Calculated properties

r2SCAN+rVV10 predicts that CsAgCl2 [Cmcm] has a c-axis hole mass m_h,c of 0.57 m_0, an effective hole mass parallel to a of 3.8 m_0 and a hole effective mass along b of 32 m_0.
r²SCAN gives TlAgS [Pnma] a c-axis hole mass m_h,c of 0.48 m_0, a hole effective mass along b of 0.52 m_0 and an effective hole mass parallel to a of 3.9 m_0.
r²SCAN gives KTlRhF6 [P312] an effective hole mass parallel to the ab plane of 14 m_0.
r2SCAN+rVV10 gives C11H8BrN3O3 [P21] a hole effective mass at 2° from the a axis of 7.9 m_0 and a hole effective mass along b of 26 m_0.